Relaxed structures from a DFT study of Mn at the coincidence interface of Cu(111) with Ta-terminated rock-salt TaN(111)

They can include metastable forms and reference structures, such as a clean host or a free molecule. Learned potentials proposed many of the starting structures, and made any amorphous part.

A periodic cell (Cu90MnN27Ta36, net moment 3.8 μB), relaxed in r2SCAN with the first 31 atoms held:
154
Lattice="8.849 2.1896 0 -6.3207 6.5687 0 -0.1344 -0.0832 24.7872" pbc="T T T"
N 7.215 2.768 20.003
N 2.068 4.055 20.027
N 5.17 4.877 20.002
N -0.067 6.263 20.035
N 3.069 7.155 19.972
N 1.239 1.227 20.11
N 4.241 1.917 20.127
N -2.952 5.534 20.111
N -0.879 3.367 20.163
Ta 1.726 5.855 21.244
Ta 2.958 0.715 21.276
Ta 5.993 1.456 21.348
Ta 3.802 3.659 21.331
Ta 0.859 2.966 21.392
Ta -4.254 4.325 21.374
Ta -1.238 5.134 21.383
Ta -6.3 6.526 21.372
Ta -2.135 2.138 21.494
Cu 2.815 2.217 23.488
Cu 1.881 4.418 23.471
Cu -4.516 6.466 23.514
Cu 0.386 6.465 23.469
Cu 2.893 6.743 23.49
Cu -1.986 6.762 23.5
Cu 0.352 1.827 23.629
Cu 7.64 2.165 23.6
Cu 5.226 2.514 23.591
Cu -0.539 4.129 23.614
Cu -2.955 4.54 23.603
Cu 4.375 4.782 23.573
Cu -2.065 2.259 23.967
Cu 3.16 3.789 0.808
Cu -0.685 5.916 0.814
Cu 1.846 5.957 0.795
Cu 3.07 8.185 0.817
Cu 1.872 1.55 0.89
Cu 4.341 1.589 0.881
Cu 0.669 3.698 0.904
Cu -3.184 5.997 0.888
Cu 4.397 6.063 0.877
Cu 0.482 8.116 0.89
Cu -0.68 1.532 1.034
Cu -1.904 3.812 1.036
Cu 5.597 3.795 1.017
Cu 0.583 5.226 2.902
Cu 3.107 5.233 2.894
Cu -4.483 5.257 2.946
Cu 1.839 7.415 2.894
Cu 0.605 0.841 2.992
Cu 3.111 0.852 2.997
Cu -0.658 3.04 3.008
Cu 1.875 3.031 2.963
Cu 4.352 3.027 2.988
Cu 6.885 3.017 3.003
Cu -1.95 5.26 2.997
Cu 5.621 5.252 3.001
Cu -0.705 7.399 2.955
Cu -1.955 2.304 5.021
Cu 0.595 2.304 5.044
Cu 5.62 2.289 5.038
Cu 8.168 2.283 5.01
Cu -3.227 4.516 5.035
Cu -0.678 4.508 5.021
Cu 1.846 4.501 4.991
Cu 4.349 4.499 5.017
Cu 0.579 6.674 4.984
Cu 3.099 6.688 4.982
Cu 3.105 2.302 5.085
Cu -4.479 6.689 5.073
Cu -1.956 6.691 5.079
Cu -0.685 1.539 7.036
Cu -1.953 3.78 7.041
Cu 5.6 3.763 7.046
Cu 0.597 3.781 7.065
Cu 3.078 3.772 7.122
Cu -5.745 5.932 7.114
Cu -0.674 5.965 7.103
Cu 1.845 5.954 7.068
Cu 4.336 5.966 7.063
Cu 0.576 8.099 7.056
Cu 1.835 1.575 7.173
Cu 4.367 1.572 7.174
Cu -3.227 5.96 7.154
Cu -0.661 2.994 8.997
Cu 6.841 2.969 9.004
Cu 5.605 5.267 9.025
Cu 0.542 0.752 9.189
Cu 4.292 3.091 9.187
Cu -4.461 5.191 9.239
Cu -1.877 5.244 9.153
Cu 0.617 5.239 9.165
Cu 3.088 5.248 9.202
Cu 1.826 7.379 9.192
Cu 3.1 0.841 9.266
Cu 1.775 3.026 9.266
Cu -0.68 7.435 9.259
Cu -1.977 2.248 10.834
Cu 7.767 2.204 11.249
Mn -0.439 4.224 11.228
Cu -2.902 4.528 11.238
Cu 0.45 1.929 11.302
Cu 5.362 2.531 11.287
Cu 4.48 4.819 11.282
Cu 2.939 2.292 11.361
Cu 2.03 4.505 11.386
Cu -4.396 6.539 11.351
Cu 0.517 6.56 11.389
Cu -1.882 6.758 11.366
Cu 3.02 6.807 11.383
Ta -1.94 2.35 13.306
Ta 0.212 0.151 13.465
Ta 5.999 1.509 13.538
Ta 1.024 3.072 13.542
Ta 3.909 3.698 13.531
Ta -4.091 4.538 13.486
Ta 3.105 0.869 13.559
Ta -1.146 5.26 13.551
Ta 1.812 5.938 13.664
N -0.333 1.826 14.745
N 5.698 3.334 14.651
N 1.452 7.795 14.714
N -2.403 3.953 14.759
N 3.639 5.477 14.753
N -4.495 6.196 14.813
N 2.629 2.489 14.947
N 0.41 4.625 14.923
N -1.615 6.908 14.956
Ta 2.259 4.33 15.997
Ta 0.223 6.481 16.006
Ta 7.251 2.804 16.139
Ta 5.229 4.917 16.145
Ta 3.051 7.15 16.138
Ta 1.238 1.198 16.186
Ta 4.469 2.177 16.159
Ta -0.874 3.357 16.202
Ta -2.946 5.562 16.198
N 3.104 0.869 17.186
N 1.021 3.047 17.266
N -1.103 5.263 17.257
N 3.754 3.786 17.456
N 1.736 5.872 17.504
N -0.285 7.97 17.476
N -0.026 -0.035 17.601
N -4.232 4.331 17.583
N -2.109 2.154 17.675
Ta -0.271 1.838 18.713
Ta 2.549 2.355 18.703
Ta 5.402 3.086 18.705
Ta -2.369 4.011 18.707
Ta 0.35 4.537 18.702
Ta -4.467 6.22 18.663
Ta -1.754 6.797 18.703
Ta 3.377 5.325 18.89
Ta 1.25 7.53 18.905

A periodic cell (Cu90MnN27Ta36, net moment 3.7 μB), relaxed in r2SCAN with the first 31 atoms held:
154
Lattice="8.849 2.1896 0 -6.3207 6.5687 0 -0.1344 -0.0832 24.7872" pbc="T T T"
N 7.215 2.768 20.003
N 2.068 4.055 20.027
N 5.17 4.877 20.002
N -0.067 6.263 20.035
N 3.069 7.155 19.972
N 1.239 1.227 20.11
N 4.241 1.917 20.127
N -2.952 5.534 20.111
N -0.879 3.367 20.163
Ta 1.726 5.855 21.244
Ta 2.958 0.715 21.276
Ta 5.993 1.456 21.348
Ta 3.802 3.659 21.331
Ta 0.859 2.966 21.392
Ta -4.254 4.325 21.374
Ta -1.238 5.134 21.383
Ta -6.3 6.526 21.372
Ta -2.135 2.138 21.494
Cu 2.815 2.217 23.488
Cu 1.881 4.418 23.471
Cu -4.516 6.466 23.514
Cu 0.386 6.465 23.469
Cu 2.893 6.743 23.49
Cu -1.986 6.762 23.5
Cu 0.352 1.827 23.629
Cu 7.64 2.165 23.6
Cu 5.226 2.514 23.591
Cu -0.539 4.129 23.614
Cu -2.955 4.54 23.603
Cu 4.375 4.782 23.573
Cu -2.065 2.259 23.967
Cu 3.164 3.788 0.806
Cu -0.682 5.916 0.816
Cu 1.849 5.958 0.795
Cu 3.072 8.184 0.818
Cu 1.875 1.549 0.889
Cu 4.344 1.588 0.879
Cu 0.672 3.699 0.903
Cu -3.182 5.996 0.889
Cu 4.401 6.063 0.877
Cu 0.486 8.115 0.891
Cu -0.677 1.532 1.035
Cu -1.9 3.811 1.035
Cu 5.6 3.794 1.016
Cu 0.589 5.227 2.901
Cu 3.113 5.233 2.891
Cu -4.479 5.255 2.95
Cu 1.844 7.415 2.899
Cu 0.611 0.839 2.994
Cu 3.116 0.85 2.997
Cu -0.652 3.04 3.008
Cu 1.88 3.03 2.96
Cu 4.356 3.025 2.985
Cu 6.891 3.016 3.005
Cu -1.945 5.257 2.997
Cu 5.628 5.251 3.001
Cu -0.702 7.399 2.954
Cu -1.944 2.304 5.021
Cu 0.602 2.303 5.045
Cu 5.626 2.287 5.035
Cu 8.175 2.287 5.017
Cu -3.219 4.512 5.039
Cu -0.667 4.511 5.019
Cu 1.854 4.501 4.986
Cu 4.356 4.498 5.01
Cu 0.581 6.677 4.987
Cu 3.103 6.686 4.985
Cu 3.111 2.298 5.077
Cu -4.47 6.684 5.079
Cu -1.95 6.684 5.079
Cu -0.672 1.549 7.049
Cu -1.93 3.784 7.038
Cu 5.612 3.761 7.035
Cu 0.613 3.785 7.065
Cu 3.089 3.769 7.104
Cu -5.738 5.927 7.117
Cu -0.668 5.964 7.117
Cu 1.838 5.955 7.066
Cu 4.341 5.964 7.06
Cu 0.581 8.108 7.06
Cu 1.844 1.571 7.171
Cu 4.371 1.564 7.159
Cu -3.217 5.95 7.172
Cu -0.62 3.018 9.012
Cu 6.854 2.986 9.012
Cu 5.638 5.267 8.999
Cu 0.555 0.747 9.187
Cu 4.311 3.086 9.162
Cu -1.865 5.244 9.182
Cu 0.605 5.227 9.198
Cu 3.066 5.248 9.164
Cu -0.677 7.444 9.248
Cu 1.821 7.381 9.191
Cu 3.105 0.841 9.267
Cu 1.807 3.026 9.254
Cu -4.452 5.17 9.265
Cu -1.921 2.292 10.832
Cu 7.788 2.227 11.243
Cu -0.435 4.223 11.246
Mn 4.462 4.833 11.242
Cu 0.486 1.969 11.278
Cu 5.419 2.536 11.274
Cu -2.832 4.56 11.287
Cu 2.98 2.335 11.364
Cu 1.953 4.511 11.38
Cu -4.39 6.554 11.352
Cu 0.491 6.556 11.391
Cu -1.883 6.81 11.365
Cu 2.983 6.844 11.39
Ta -1.962 2.358 13.306
Ta 0.211 0.168 13.461
Ta 5.997 1.514 13.544
Ta 1.019 3.072 13.528
Ta -4.102 4.536 13.501
Ta -1.141 5.267 13.516
Ta 3.096 0.874 13.558
Ta 3.908 3.712 13.568
Ta 1.821 5.941 13.67
N -0.336 1.835 14.741
N 5.71 3.341 14.663
N -2.398 3.97 14.749
N 1.45 7.799 14.698
N 3.64 5.487 14.801
N -4.499 6.205 14.813
N 0.393 4.634 14.904
N -1.624 6.888 14.942
N 2.597 2.48 14.953
Ta 2.229 4.329 15.981
Ta 0.212 6.49 16.001
Ta 7.259 2.8 16.142
Ta 3.037 7.175 16.144
Ta 1.228 1.196 16.185
Ta 4.462 2.168 16.151
Ta -0.877 3.366 16.198
Ta 5.25 4.924 16.151
Ta -2.946 5.561 16.196
N 3.099 0.869 17.183
N 1.015 3.048 17.268
N -1.103 5.27 17.256
N 3.754 3.793 17.428
N 1.735 5.874 17.495
N -0.289 7.973 17.478
N -0.027 -0.029 17.621
N -4.239 4.335 17.576
N -2.104 2.148 17.677
Ta -0.27 1.844 18.716
Ta 2.555 2.361 18.699
Ta 5.392 3.089 18.703
Ta -2.371 4.011 18.705
Ta 0.348 4.54 18.703
Ta -4.465 6.222 18.666
Ta -1.756 6.801 18.704
Ta 3.38 5.32 18.881
Ta 1.251 7.53 18.906

A periodic cell (Cu90MnN27Ta36, net moment 4.1 μB), relaxed in r2SCAN with the first 31 atoms held:
154
Lattice="8.849 2.1896 0 -6.3207 6.5687 0 -0.1344 -0.0832 24.7872" pbc="T T T"
N 7.215 2.768 20.003
N 2.068 4.055 20.027
N 5.17 4.877 20.002
N -0.067 6.263 20.035
N 3.069 7.155 19.972
N 1.239 1.227 20.11
N 4.241 1.917 20.127
N -2.952 5.534 20.111
N -0.879 3.367 20.163
Ta 1.726 5.855 21.244
Ta 2.958 0.715 21.276
Ta 5.993 1.456 21.348
Ta 3.802 3.659 21.331
Ta 0.859 2.966 21.392
Ta -4.254 4.325 21.374
Ta -1.238 5.134 21.383
Ta -6.3 6.526 21.372
Ta -2.135 2.138 21.494
Cu 2.815 2.217 23.488
Cu 1.881 4.418 23.471
Cu -4.516 6.466 23.514
Cu 0.386 6.465 23.469
Cu 2.893 6.743 23.49
Cu -1.986 6.762 23.5
Cu 0.352 1.827 23.629
Cu 7.64 2.165 23.6
Cu 5.226 2.514 23.591
Cu -0.539 4.129 23.614
Cu -2.955 4.54 23.603
Cu 4.375 4.782 23.573
Cu -2.065 2.259 23.967
Cu 3.162 3.789 0.808
Cu -0.683 5.918 0.816
Cu -5.778 5.996 0.818
Cu 1.847 5.959 0.798
Cu 1.873 1.553 0.889
Cu 4.344 1.589 0.88
Cu 0.67 3.702 0.906
Cu -3.184 5.997 0.889
Cu 4.398 6.064 0.879
Cu 0.485 8.116 0.893
Cu -0.676 1.535 1.033
Cu -1.904 3.814 1.034
Cu 5.599 3.793 1.015
Cu 0.586 5.23 2.909
Cu 3.109 5.235 2.897
Cu -4.482 5.256 2.95
Cu 1.843 7.418 2.902
Cu 0.609 0.844 2.992
Cu 3.114 0.853 2.992
Cu -0.657 3.045 3.006
Cu 1.878 3.034 2.963
Cu 4.356 3.028 2.986
Cu 6.893 3.02 3.002
Cu 5.624 5.25 2.999
Cu -1.948 5.26 2.997
Cu -0.701 7.4 2.957
Cu -1.949 2.309 5.023
Cu 0.593 2.314 5.037
Cu 5.633 2.295 5.031
Cu 8.176 2.292 5.018
Cu -3.225 4.508 5.032
Cu -0.676 4.515 5.027
Cu 1.848 4.505 4.999
Cu 4.352 4.498 5.018
Cu 0.584 6.68 4.997
Cu 3.101 6.687 4.993
Cu 3.11 2.305 5.074
Cu -4.472 6.689 5.069
Cu -1.951 6.692 5.075
Cu -0.68 1.555 7.048
Cu 5.609 3.77 7.045
Cu 1.827 1.584 7.143
Cu 4.386 1.584 7.146
Cu -1.944 3.781 7.051
Cu 0.595 3.791 7.075
Cu 3.08 3.769 7.122
Cu -5.734 5.932 7.118
Cu -3.217 5.94 7.141
Cu -0.671 5.975 7.119
Cu 1.842 5.955 7.09
Cu 4.336 5.96 7.071
Cu 0.59 8.114 7.066
Cu -0.643 3.006 9.027
Cu 6.842 2.995 9.017
Cu 5.62 5.279 9.032
Cu 0.519 0.744 9.184
Cu 4.309 3.128 9.182
Cu -1.84 5.23 9.174
Cu 0.61 5.232 9.207
Cu 3.08 5.247 9.213
Cu 1.829 7.377 9.201
Mn 3.104 0.847 9.267
Cu 1.774 3.045 9.266
Cu -4.463 5.165 9.264
Cu -0.649 7.456 9.269
Cu -1.963 2.283 10.85
Cu 0.444 1.935 11.289
Cu 7.737 2.199 11.26
Cu 5.35 2.582 11.297
Cu -0.413 4.201 11.254
Cu -2.825 4.559 11.269
Cu 4.479 4.874 11.292
Cu 2.924 2.318 11.391
Cu 2.002 4.513 11.394
Cu -4.402 6.532 11.382
Cu 0.493 6.523 11.399
Cu -1.871 6.812 11.395
Cu 2.991 6.822 11.396
Ta -1.944 2.353 13.315
Ta 0.204 0.161 13.471
Ta 5.998 1.518 13.54
Ta 1.02 3.07 13.53
Ta 3.909 3.709 13.537
Ta -4.089 4.547 13.486
Ta -1.14 5.258 13.522
Ta 3.101 0.871 13.563
Ta 1.817 5.947 13.681
N 5.695 3.341 14.658
N 1.449 7.801 14.72
N -0.333 1.831 14.753
N -2.399 3.966 14.754
N 3.645 5.481 14.76
N -4.497 6.199 14.817
N 2.621 2.491 14.946
N 0.401 4.624 14.911
N -1.617 6.888 14.944
Ta 2.247 4.331 15.986
Ta 0.215 6.479 16
Ta 7.245 2.804 16.143
Ta 5.232 4.924 16.147
Ta 3.049 7.149 16.14
Ta 1.238 1.199 16.193
Ta 4.47 2.169 16.159
Ta -0.877 3.363 16.202
Ta -2.949 5.558 16.199
N 3.105 0.867 17.185
N 1.019 3.05 17.266
N -1.104 5.266 17.259
N 3.753 3.787 17.441
N 1.734 5.872 17.5
N -0.284 7.967 17.477
N -0.028 -0.034 17.601
N -4.234 4.333 17.587
N -2.109 2.152 17.676
Ta -0.272 1.839 18.713
Ta 2.551 2.357 18.702
Ta 5.398 3.086 18.703
Ta -2.369 4.009 18.707
Ta 0.35 4.538 18.703
Ta -4.468 6.222 18.665
Ta -1.755 6.799 18.705
Ta 3.379 5.322 18.886
Ta 1.251 7.529 18.905

A periodic cell (Cu90MnN27Ta36, net moment 3.7 μB), relaxed in r2SCAN with the first 31 atoms held:
154
Lattice="8.849 2.1896 0 -6.3207 6.5687 0 -0.1344 -0.0832 24.7872" pbc="T T T"
N 7.215 2.768 20.003
N 2.068 4.055 20.027
N 5.17 4.877 20.002
N -0.067 6.263 20.035
N 3.069 7.155 19.972
N 1.239 1.227 20.11
N 4.241 1.917 20.127
N -2.952 5.534 20.111
N -0.879 3.367 20.163
Ta 1.726 5.855 21.244
Ta 2.958 0.715 21.276
Ta 5.993 1.456 21.348
Ta 3.802 3.659 21.331
Ta 0.859 2.966 21.392
Ta -4.254 4.325 21.374
Ta -1.238 5.134 21.383
Ta -6.3 6.526 21.372
Ta -2.135 2.138 21.494
Cu 2.815 2.217 23.488
Cu 1.881 4.418 23.471
Cu -4.516 6.466 23.514
Cu 0.386 6.465 23.469
Cu 2.893 6.743 23.49
Cu -1.986 6.762 23.5
Cu 0.352 1.827 23.629
Cu 7.64 2.165 23.6
Cu 5.226 2.514 23.591
Cu -0.539 4.129 23.614
Cu -2.955 4.54 23.603
Cu 4.375 4.782 23.573
Cu -2.065 2.259 23.967
Cu 3.159 3.79 0.808
Cu -0.686 5.918 0.816
Cu 1.844 5.96 0.795
Cu 3.069 8.187 0.817
Cu 1.871 1.552 0.889
Cu 4.34 1.59 0.88
Cu 0.667 3.701 0.905
Cu -3.185 5.998 0.89
Cu 4.396 6.065 0.877
Cu 0.48 8.118 0.89
Cu -0.68 1.535 1.036
Cu -1.904 3.814 1.037
Cu 5.596 3.797 1.015
Cu 0.581 5.23 2.905
Cu 3.103 5.237 2.89
Cu -4.486 5.259 2.948
Cu 1.836 7.42 2.895
Cu 0.605 0.843 2.992
Cu 3.11 0.854 2.998
Cu -0.659 3.044 3.01
Cu 1.873 3.032 2.96
Cu 4.351 3.031 2.984
Cu 6.883 3.021 3.004
Cu -1.952 5.262 3
Cu 5.619 5.256 3
Cu -0.707 7.402 2.957
Cu -1.957 2.312 5.021
Cu 0.594 2.308 5.043
Cu 5.618 2.294 5.037
Cu 8.165 2.292 5.011
Cu -3.23 4.518 5.04
Cu -0.681 4.513 5.027
Cu 1.842 4.501 4.989
Cu 4.341 4.506 5.01
Cu 0.575 6.679 4.988
Cu 3.091 6.691 4.98
Cu 3.106 2.306 5.079
Cu -4.477 6.69 5.074
Cu -1.958 6.693 5.086
Cu -0.685 1.558 7.039
Cu 5.588 3.776 7.032
Cu -1.954 3.787 7.052
Cu 0.592 3.782 7.071
Cu 3.076 3.774 7.119
Cu -5.75 5.937 7.102
Cu 1.831 5.946 7.067
Cu -0.675 5.97 7.119
Cu 4.32 5.975 7.059
Cu 0.572 8.112 7.055
Cu 1.84 1.577 7.16
Cu 4.367 1.575 7.176
Cu -3.226 5.958 7.17
Cu -0.655 3.016 9.023
Cu 6.83 3.011 8.986
Cu 5.585 5.287 9.013
Cu 0.539 0.762 9.167
Cu 1.784 3.021 9.248
Cu 4.291 3.098 9.188
Cu 0.596 5.218 9.199
Cu 3.072 5.242 9.203
Cu -1.874 5.256 9.176
Cu 1.823 7.361 9.157
Cu 3.093 0.844 9.268
Cu -4.477 5.197 9.253
Cu -0.672 7.459 9.271
Cu -2.007 2.311 10.829
Mn 7.76 2.2 11.222
Cu -0.469 4.213 11.246
Cu 0.431 1.995 11.277
Cu 5.329 2.578 11.311
Cu -2.88 4.576 11.257
Cu 4.457 4.851 11.282
Cu 2.912 2.3 11.362
Cu 1.968 4.491 11.384
Cu 0.467 6.492 11.395
Cu -4.448 6.563 11.358
Cu -1.905 6.809 11.365
Cu 3.002 6.782 11.388
Ta -1.944 2.332 13.303
Ta 0.202 0.156 13.507
Ta 6.012 1.516 13.549
Ta 1.018 3.071 13.533
Ta 3.898 3.697 13.527
Ta -4.094 4.541 13.484
Ta -1.147 5.259 13.517
Ta 3.103 0.865 13.56
Ta 1.813 5.95 13.672
N 5.688 3.342 14.654
N -2.4 3.961 14.744
N 3.641 5.469 14.75
N -0.34 1.838 14.755
N -4.473 6.183 14.825
N 1.446 7.797 14.758
N 2.624 2.488 14.944
N 0.402 4.619 14.903
N -1.618 6.878 14.945
Ta 2.249 4.328 15.989
Ta 0.217 6.458 15.999
Ta 7.237 2.818 16.148
Ta 5.23 4.926 16.145
Ta 3.063 7.137 16.144
Ta 1.246 1.198 16.186
Ta 4.472 2.165 16.156
Ta -0.879 3.361 16.201
Ta -2.943 5.546 16.203
N 3.106 0.862 17.183
N 1.019 3.047 17.263
N -1.103 5.262 17.266
N 3.756 3.784 17.444
N 1.737 5.872 17.501
N -0.28 7.963 17.468
N -0.03 -0.035 17.588
N -4.23 4.33 17.596
N -2.111 2.158 17.681
Ta -0.269 1.837 18.712
Ta 2.55 2.354 18.7
Ta 5.402 3.08 18.702
Ta -2.368 4.01 18.711
Ta 0.354 4.535 18.703
Ta -4.471 6.223 18.661
Ta -1.753 6.803 18.704
Ta 3.379 5.321 18.89
Ta 1.249 7.53 18.901

A periodic cell (Cu90MnN27Ta36, net moment 3.6 μB), relaxed in r2SCAN with the first 31 atoms held:
154
Lattice="8.849 2.1896 0 -6.3207 6.5687 0 -0.1344 -0.0832 24.7872" pbc="T T T"
N 7.215 2.768 20.003
N 2.068 4.055 20.027
N 5.17 4.877 20.002
N -0.067 6.263 20.035
N 3.069 7.155 19.972
N 1.239 1.227 20.11
N 4.241 1.917 20.127
N -2.952 5.534 20.111
N -0.879 3.367 20.163
Ta 1.726 5.855 21.244
Ta 2.958 0.715 21.276
Ta 5.993 1.456 21.348
Ta 3.802 3.659 21.331
Ta 0.859 2.966 21.392
Ta -4.254 4.325 21.374
Ta -1.238 5.134 21.383
Ta -6.3 6.526 21.372
Ta -2.135 2.138 21.494
Cu 2.815 2.217 23.488
Cu 1.881 4.418 23.471
Cu -4.516 6.466 23.514
Cu 0.386 6.465 23.469
Cu 2.893 6.743 23.49
Cu -1.986 6.762 23.5
Cu 0.352 1.827 23.629
Cu 7.64 2.165 23.6
Cu 5.226 2.514 23.591
Cu -0.539 4.129 23.614
Cu -2.955 4.54 23.603
Cu 4.375 4.782 23.573
Cu -2.065 2.259 23.967
Cu 3.166 3.783 0.804
Cu -0.68 5.913 0.816
Cu 1.851 5.953 0.797
Cu 3.074 8.18 0.817
Cu 1.877 1.545 0.888
Cu 4.347 1.584 0.88
Cu 0.674 3.694 0.902
Cu -3.18 5.992 0.889
Cu 4.402 6.059 0.878
Cu 0.488 8.111 0.892
Cu -0.675 1.529 1.033
Cu -1.898 3.81 1.036
Cu 5.603 3.789 1.017
Cu -4.476 5.248 2.947
Cu 0.591 5.219 2.904
Cu 3.116 5.224 2.89
Cu 1.847 7.408 2.898
Cu 0.614 0.832 2.989
Cu 3.121 0.844 2.993
Cu -0.65 3.035 3.006
Cu 1.884 3.024 2.958
Cu 4.361 3.019 2.985
Cu 6.894 3.011 3.004
Cu 5.632 5.246 2.999
Cu -1.942 5.253 3
Cu -0.696 7.392 2.958
Cu -1.942 2.298 5.022
Cu 0.605 2.295 5.035
Cu 5.633 2.28 5.038
Cu 8.178 2.278 5.012
Cu -3.217 4.505 5.038
Cu -0.668 4.501 5.024
Cu 1.857 4.491 4.989
Cu 4.365 4.49 5.011
Cu 0.589 6.665 4.992
Cu 3.106 6.671 4.98
Cu 3.119 2.292 5.073
Cu -4.465 6.675 5.067
Cu -1.944 6.68 5.084
Cu -0.669 1.542 7.04
Cu -1.939 3.774 7.048
Cu 5.621 3.752 7.045
Cu 1.853 1.56 7.144
Cu 0.61 3.771 7.059
Cu 3.103 3.764 7.101
Cu -5.736 5.907 7.09
Cu 1.849 5.936 7.085
Cu -0.662 5.953 7.118
Cu 4.345 5.951 7.062
Cu 0.589 8.095 7.062
Cu 4.379 1.56 7.171
Cu -3.213 5.943 7.165
Cu -0.631 3.01 9.016
Cu 6.87 2.976 9.017
Cu 5.615 5.259 9.021
Cu 0.558 0.725 9.132
Cu 1.829 3.022 9.202
Cu 4.325 3.084 9.176
Cu -4.456 5.167 9.242
Cu -1.866 5.24 9.175
Cu 0.617 5.208 9.202
Cu 3.091 5.23 9.209
Cu 1.829 7.359 9.193
Cu 3.099 0.831 9.266
Cu -0.668 7.434 9.255
Cu -1.964 2.281 10.84
Mn 0.514 1.999 11.241
Cu 7.806 2.197 11.247
Cu -0.474 4.26 11.233
Cu 3.028 2.311 11.339
Cu 5.427 2.551 11.279
Cu -2.873 4.521 11.258
Cu 4.461 4.817 11.278
Cu -4.391 6.507 11.35
Cu 1.966 4.468 11.391
Cu 0.503 6.541 11.392
Cu -1.88 6.776 11.362
Cu 3.007 6.779 11.391
Ta -1.931 2.341 13.312
Ta 0.208 0.158 13.483
Ta 3.089 0.872 13.546
Ta 5.99 1.51 13.538
Ta 3.908 3.7 13.528
Ta -4.089 4.532 13.493
Ta -1.15 5.258 13.514
Ta 1.009 3.076 13.569
Ta 1.813 5.945 13.681
N 5.689 3.34 14.655
N 1.441 7.802 14.721
N -0.341 1.821 14.778
N -2.397 3.961 14.756
N 3.644 5.467 14.76
N -4.487 6.195 14.815
N 2.636 2.489 14.95
N 0.387 4.648 14.922
N -1.625 6.889 14.936
Ta 2.242 4.331 15.982
Ta 0.207 6.491 16.004
Ta 7.229 2.8 16.15
Ta 5.232 4.926 16.149
Ta 3.05 7.149 16.134
Ta 1.249 1.194 16.198
Ta 4.473 2.164 16.159
Ta -0.88 3.367 16.212
Ta -2.948 5.555 16.197
N 3.111 0.863 17.19
N 1.02 3.048 17.265
N -1.107 5.27 17.264
N 3.753 3.787 17.438
N 1.735 5.873 17.496
N -0.29 7.963 17.492
N -0.032 -0.033 17.594
N -4.237 4.335 17.586
N -2.109 2.153 17.677
Ta -0.27 1.839 18.713
Ta 2.55 2.359 18.701
Ta 5.401 3.085 18.702
Ta -2.372 4.009 18.708
Ta 0.352 4.537 18.701
Ta -4.473 6.222 18.663
Ta -1.758 6.797 18.711
Ta 3.38 5.32 18.889
Ta 1.253 7.527 18.905
